Simulation summary

rVV10 run on Hf2ZrS4Te2 in P3m1, no. 156 finished: cell volume per atom = 25.5 Å^3/atom
MGGAC run on hexagonal close-packed Ni finished: density of states within about 0.2 eV of the Fermi energy = 1.016 states/eV per atom, Fermi velocity averaged over the Fermi surface = 3.697 10⁵ m/s, spin polarisation near the Fermi level = -72.35 %, largest on-site spin moment = 0.713 Bohr magnetons [observed: Ni (fcc, Fm-3m): ordered moment = 0.6 μB (for Ni, 0 K, neutron diffraction)]
DFT (PBEsol) run on chromium vanadium cobalt silicide (CrVCoSi) in F-43m, no. 216 finished: stiffness matrix element C44 = 113.0 GPa, Poisson's ratio (Hill) = 0.299, polycrystalline longitudinal elastic wave velocity v_l = 7.601 km/s, transverse acoustic velocity v_T in polycrystalline form = 4.073 km/s, Debye characteristic temperature from elastic data = 606.7 K
HSE06+D3(BJ) run on vanadium oxide (V2O5) in P-1, no. 2, under uniaxial strain of +1% in the [100] direction finished: lowest Γ-point phonon frequency excluding acoustic modes (imaginary reported as negative) = 76.74 cm⁻¹
DFT (PBEsol) run on ZnAlBO4 in I-4, no. 82, under an applied pressure of 8 GPa finished: cell volume per atom = 9.6 Å^3/atom
DFT-LDA run on rock-salt BaO in Fm-3m, no. 225, under an applied pressure of 2 GPa finished: mean high-frequency relative permittivity = 4.305, directionally averaged long-wavelength refractive index = 2.075, birefringence Δn (n_e − n_o) = 0.000 [observed: BaO (cubic, Fm-3m) at ambient pressure: refractive index = 1.9841 (single crystal, at 589 nm, 298 K); BaO (rocksalt, Fm-3m) at ambient pressure: electronic permittivity = 3.83]
PET-OMAD-S (machine-learned potential) run on TiAuIn in F-43m finished: B_0 = 121 GPa
r2SCAN+rVV10 run on Sc2AuGa3 in P3m1 finished: cell volume per atom = 18.1 Å^3/atom
HSE06+D3(BJ) run on BiSb3S2Te4 in R3m, no. 160 finished: computed band gap = 0.66 eV
DFT (PBEsol) run on ZnIn2SiN4 in I-42m, no. 121 (remark: without LO-TO splitting) finished: top zone-centre optical mode = 762 cm⁻¹
rVV10 run on TiPtSTe3 in Pm, no. 6 finished: lowest Γ-point phonon frequency excluding acoustic modes (imaginary reported as negative) = 71.38 cm⁻¹
DFT (PBEsol) run on LiRh intermetallic in P-6m2, no. 187 finished: lowest Γ-point phonon frequency excluding acoustic modes (imaginary reported as negative) = 182.0 cm⁻¹, e-ph resistivity at 300 K (I ∥ ab) = 5.700 micro-ohm cm, c-axis electron-phonon resistivity at 300 K = 716.9 micro-ohm cm, λ_e-ph = 0.309, electron mean free path at 300 K = 11.27 nm